Q: What does scalar-relativistic r2SCAN give for a single gas-phase pair of neutral Si and Fe atoms (lowest electronic state found, relative to the separate atoms) (remark: not checked against measurements)?
A: The interatomic potential energy U(r) at r = 1.1 Å is 33.59 eV, the interatomic potential energy U(r) at r = 1.2 Å is 20.64 eV, the interatomic potential energy U(r) at r = 1.3 Å is 12.32 eV, the interatomic potential energy U(r) at r = 1.4 Å is 6.921 eV, the interatomic potential energy U(r) at r = 1.5 Å is 3.371 eV and the interatomic potential energy U(r) at r = 1.6 Å is 1.040 eV.

Task: estimate the LAK ΔSCF on r2SCAN geometries result for an O atom (neighbours Ga at 1.79 Å (which has 4 O), Ga at 1.89 Å (3 O), Ga at 2.00 Å (5 O); 2.77 Å from the defect) at an O vacancy holding one H (charge +1; as H on metal; the missing O was bonded to 2 In and 2 Ga; nearest metals In at 2.2 Å, Ga at 2.4 Å, Ga at 2.4 Å, In at 2.8 Å and Ga at 3.4 Å) in non-crystalline In-Ga oxide of metal composition In:Ga = 1:1 (remark: not checked against measurements; a learned potential made the glass; without the cell's charged background, about 0.2 eV higher per unit of positive charge).
Answer: XPS chemical shift ΔEb of the O 1s level relative to its mean in the defect-free film 0.50 eV

Task: estimate the LAK + defect scattering theory result for Si-site Cu in vanadium disilicide (VSi2) (space group No. 180) (remark: not checked against measurements; only the initial slope, as a whole at.% may add far less).
Answer: average residual resistivity per at.% over crystal directions, dilute limit 43.0 μΩ cm per at.%

Q: What does harmonic transition-state theory on rev-vdW-DF2 give for the reaction Al(CH3CH(CH3)O)Cl* → AlCl* + CH3CH(CH3)O* on Al-terminated Al3Ti(110) (remark: this method missed its lab check on barriers; the saddle has no imaginary mode on a rigid slab)?
A: The log10(kf/s⁻¹) at 200 °C is 5.2, the log10(kf/s⁻¹) at 300 °C is 6.5, the log10(kf/s⁻¹) at 400 °C is 7.4 and the common logarithm of the rate constant of the back reaction in s⁻¹ per site, at 300 °C and unit coverages is 10.6.

Q: What does PBEsol give for a pseudomorphic Ni film on the bare TiC(100) surface (remark: the same calculation in r2SCAN+rVV10 missed its lab check on wetting)?
A: The differential formation energy per atom of monolayer 1, unstrained bulk metal reference (wetting if negative) is 0.81 eV, the layer 2 addition energy per atom, relative to the equilibrium bulk metal is 0.07 eV, the layer 3 addition energy per atom, relative to the equilibrium bulk metal is 0.02 eV, the change in surface energy on adding the first monolayer, relative to the bulk metal is 1.39 J m-2 and the first-layer binding energy per atom with respect to isolated gas-phase atoms (positive if bound) is 4.65 eV.

Task: estimate the ωB97M-V//ωB97X-D3(BJ) result for the gas-phase dissociation MoPhCl5⁻ → MoPhCl4⁻ + Cl (remark: not checked against measurements; far from the other functionals).
Answer: fragmentation energy at 0 K 1.64 eV

Task: estimate the ωB97M-V//ωB97X-D3(BJ) result for the gas-phase dissociation ZrEtCl3 → ZrCl3 + C2H5 (remark: not checked against measurements).
Answer: bond dissociation energy (BDE) at 0 K 2.80 eV

Q: What does r2SCAN+rVV10//rev-vdW-DF2 give for the reaction SiH2Cl* → SiHCl* + H* on Si-terminated C54-TiSi2(111) (remark: the same calculation in rev-vdW-DF2 missed its lab check)?
A: The forward barrier Ea,fwd, referenced to the adsorbed reactant is 0.21 eV.

Q: What does ωB97M-V//r2SCAN+rVV10 give for the reaction [C2H3O2]* + HfCp(NMe2)3 → NMe2* + [C2H3O2]Hf(C5H5)(NMe2)2 (HfCp(NMe2)3 = (cyclopentadienyl)tris(dimethylamido)hafnium) at a full inhibitor layer of acetic acid (bound by AcOH + NH2* → C2H3O2* + NH3; 4.3 per nm²), less one molecule per cell, on a-Si3N4 with an areal density of 4.3 per nm² for NH2 and 4.3 per nm² for NH (1.16 nm² cell) (remark: not checked against measurements; its edge-sharing tetrahedra may be unusually reactive; one patch of a glass that a learned potential made; the separated products may be too high; the slab has a lower form)?
A: The reaction energy between isolated reactants and isolated products is -0.92 eV.

Task: estimate the PBE0-D3(BJ)/SMD//B3LYP-D4 result for the Si–O bond-breaking reaction of the HF2⁻ anion with the aluminum silicate cluster Si(OH)3-OAl(OH)2(H2O) in water (3 further explicit waters, etchant at 1 mol/L, associative path) (remark: this method missed its lab check; the metal has fewer neighbors than in many solids, so may react far more easily than its film; the metal may hold too few waters; forms with a further bridge, which can be much lower, were left out).
Answer: Gibbs free energy of activation ΔG‡ at 25 °C for the greatest climb from the reactants or any previously reached minimum 57.2 kJ mol⁻¹ and log₁₀(k_TST/s⁻¹) per bond (25 °C, [etchant] = 1 M) 2.8

Task: estimate the HSE06 on r2SCAN+rVV10 geometries result for polar orthorhombic Hf0.5Zr0.5O2 (space group 29) with a cation-site Si fraction of 6.25% (clamped to the polar phase's (001) plane at +1% biaxial strain, in its own lowest orientation, one quasi-random Hf15Zr15Si2O64 cell) (remark: not checked against measurements).
Answer: computed VBM–CBM gap (counting any defect levels) 5.65 eV

Task: estimate the ωB97M-V//r2SCAN+rVV10 with a CCSD(T) cluster correction result for the reaction Ge-H* + SiH4 → Ge-SiH3* + H2 on Ge(100)-(2×1) with H-Ge-Ge-H surface dimers (one H per dimer atom) (1.28 nm² cell) (remark: not checked against measurements; other bonds change too).
Answer: reaction energy from the separated reactants to the adsorbed products -0.32 eV, reaction energy between isolated reactants and isolated products -0.28 eV and energy cost of desorbing the volatile by-product 0.04 eV

Task: estimate the r2SCAN result for layered hexagonal AlN doped with 33.3 cat% Lu, held flat (clamped to the wurtzite phase's (0001) plane at +2% biaxial strain, one quasi-random Al32Lu16N48 cell) (remark: not checked against measurements).
Answer: unit-cell dimension a 3.382 Å and c-axis lattice parameter 4.602 Å

Q: What does rev-vdW-DF2 give for an adlayer of atomic H on Al/Cu-terminated θ-CuAl2(101) (1.41 nm² cell) (remark: the surface itself rearranges; lies above a mixture of thinner and denser layers in rev-vdW-DF2)?
A: The work function of the adsorbate-covered surface at 10.7 per nm² is 4.50 eV, the mean net charge per adsorbate from Bader analysis, coverage 10.7 per nm² is -0.69 e, the work function of the adsorbate-covered surface at 12.8 per nm² is 4.51 eV and the mean net charge per adsorbate from Bader analysis, coverage 12.8 per nm² is -0.69 e.

Q: What does r2SCAN on HSE06 geometries give for O-site N complexed with Si-site Al in α-quartz silica (charge +1, spin 1/2, about C1 symmetry, nucleus: N with 1 O at 1.34 Å, 1 Si at 1.82 Å and 1 Al at 1.92 Å, part of the defect and with the most spin) (remark: in a test radical the isotropic part was over 25% off the all-electron value)?
A: The isotropic hyperfine parameter A_iso of ¹⁴N is 53.4 MHz and the dipolar hyperfine coupling T of ¹⁴N (A∥ = A_iso + 2T) is 35.9 MHz.

Q: What does r2SCAN on HSE06 geometries give for Ti at an interstitial site in gallium nitride (GaN) (charge +1, spin 3/2, about C3v symmetry, nucleus: N with 4 Ga at 1.96 to 2.03 Å and 1 Ti at 2.38 Å, 2.38 Å from the atom with the most spin, mean of 3 alike) (remark: the ground state is unsure)?
A: The ¹⁴N nuclear quadrupole coupling constant is 0.57 MHz and the net unpaired spin inside the atomic Voronoi polyhedron is 0.050 electrons.

Task: estimate the PBE0-D3(BJ) result for the gas-phase reaction Fe(acnac)2 → Fe(acnac) + acnac (acnac: 4-methylamino-3-penten-2-onato).
Answer: Fe-L bond length in the reactant (L = leaving ligand, bound through N) 2.015 Å, Fe-L bond length in the reactant (L = leaving ligand, bound through O) 1.933 Å, Wiberg-Mayer bond order to the leaving group (total) 0.69, net Bader charge on the leaving group in the reactant -0.72 e and electronic bond dissociation energy without fragment relaxation 549 kJ mol⁻¹

Task: estimate the ωB97M-V/SMD//B3LYP-D4 result for the first transition state in the aqueous cleavage of the Si-O bond of Si(OH)2F-OSiH3 (a cluster model of SiO2) by water (helped by H2PO4⁻) (3 further explicit waters, etchant at 1 mol/L, associative path; at this point: Si-O forms).
Answer: Wiberg index of the scissile Si–O bond to the leaving group 0.71, q_IAO(central Si) 1.94 e, intrinsic atomic orbital (IAO) charge of the departing oxygen -1.02 e and WBI of the forming Si–O bond 0.22

Task: estimate the r2SCAN result for an O atom (bonded to 2 Ga and 1 Zn; 2.60 Å from the defect) at interstitial H (charge -1; as H on metal; nearest metals Zn at 1.7 Å, Zn at 1.7 Å, Zn at 2.6 Å, Ga at 2.6 Å and Zn at 3.4 Å) in non-crystalline Ga-Zn oxide of metal composition Ga:Zn = 1:2 (remark: not checked against measurements; a learned potential made the glass; usually not the lowest form at this charge; without the cell's charged background, about 0.2 eV higher per unit of positive charge; with the core hole its sign may differ).
Answer: initial-state ΔBE(O 1s) vs. the O mean in the defect-free film 0.27 eV and O 1s binding energy shift in the initial-state approximation, relative to the same atom without the defect -0.24 eV

Q: What does HSE06 give for SH on N's site in free-standing monolayer h-BN (remark: such sites, shapes and spins missed their lab check)?
A: The total spin moment, charge state +1 is 1 μ_B, the total spin moment, charge state 0 is 0.0 μ_B and the total spin moment, charge state -1 is 1 μ_B.

Task: estimate the PBEsol ΔSCF on HSE06 geometries result for a Hf atom (bonded to 6 O at 1.95 to 2.48 Å; 0.8 Å into the amorphous SiO2 from the SiO2/Hf0.5Zr0.5O2 interface nearest the channel's lower face) in a stack of Hf0.5Zr0.5O2/SiO2/(001) Si heterostructure (remark: atoms' shifts narrowly missed their lab check; one small model of the interface; a final state kept from drawing electrons into an empty level; the frozen core made Hf's shifts 21% too large in test molecules; includes this model's interface dipole).
Answer: Hf 4f chemical shift from the average binding energy in the bulk-like region of the amorphous Hf0.5Zr0.5O2 0.56 eV, ΔEB(Hf 4f, initial state) relative to the amorphous Hf0.5Zr0.5O2 interior mean 0.30 eV and Hf 4f binding-energy shift due to final-state effects (reference: average line inside the amorphous Hf0.5Zr0.5O2 film) 0.26 eV

Q: What does rev-vdW-DF2 give for As in place of one Ta atom 4.0 Å below the Al-terminated Al3Ta(110) surface (As relaxes off the site) (remark: this method missed its lab check on pure metals)?
A: The ΔE for host + AsH3(g) → host with As in place of one Ta + 3/2 H2(g) + Ta(s) is 1.27 eV.

Q: What does RPBE on rescaled r2SCAN geometries give for a free-standing 0.24 nm thick (111) film of Ag (space group Fm-3m) (1 atomic layer) (remark: not checked against measurements)?
A: The per-atom excess energy E_exc vs. bulk (0 K) is 0.393 eV per atom and the energy relative to bulk, normalised to the nominal surface area (T = 0 K) is 0.41 J m-2.

Task: estimate the r2SCAN on r2SCAN+rVV10 geometries result for a Se atom (bonded to 2 H, and to Rh of the surface) of intact adsorbed H2Se on bare Rh(111) surface (coverage 1.01 per nm²) (remark: at best metastable, as a reacted form is lower).
Answer: ground-state Bader charge of Se 0.32 e, net Bader charge of the core-ionized selenium atom, core-hole charge included 0.17 e and extra electrons in the adsorbate's Bader volumes with the core hole relative to the ground state (overestimate of charge transfer) 0.74